Calculated properties

compound & space group & system & functional & result \\
\hline
RuMo$_3$ & P2$_1$/m & under 12 GPa & LDA & density of states within about 0.2 eV of the Fermi energy 0.945 states/eV per atom \\
zirconium monosulfide & P4/nmm & +3% biaxial strain parallel to (110) & vdW-DF3-opt2 & density of states within about 0.2 eV of the Fermi energy 0.729 states/eV per atom; Fermi-surface average of v$_F$ 4.383 10⁵ m/s; ΔE vs. the undeformed cell 27.44 meV/atom; average in-plane normal stress (+ tensile, − compressive) 7.713 GPa \\
ZrNbSe$_4$ & P2/m & uniaxial strain ε = +1.5% along [001] & HSE06 & density of states within about 0.2 eV of the Fermi energy 0.293 states/eV per atom \\
NiFe$_2$Se$_4$ & C2/m & - & LDA & density of states within about 0.2 eV of the Fermi energy 1.030 states/eV per atom; spin polarization around the Fermi energy -41.05 %; largest single-site spin moment (m$_{max}$) 1.913 μB \\